Computed values

Within LDA, CaAgGaSe2S (P1) (remark: doubtful: it includes the strain energy of another functional's geometry) is found to have a formation enthalpy of -0.9 eV atom⁻¹.